DFT results

crystal; system; method; remark; log10 of the uptake rate on TiN(100) over that on Al2O3 (250 °C); log10 of the uptake rate on TiN(100) over that on Al2O3 (400 °C); log10 of the uptake rate on TiN(100) over that on Al2O3 (550 °C)
bare TiN(100) against amorphous Al₂O₃ terminated by 7.2 OH per nm²; initial uptake of MoOCl4 with no inhibitor, P_prec = 10 Pa; transition-state theory on optB88-vdW//r2SCAN+rVV10 (no better than guessing on published processes); "r2SCAN+rVV10 missed its lab check on sticking probabilities; first steps on ideal surfaces, not a film's selectivity; one patch of a glass that a learned potential made; the slab has a lower form; this approach missed its lab check on selectivity; uptake on TiN(100) may be too high"; 0.0; 0.0; 0.0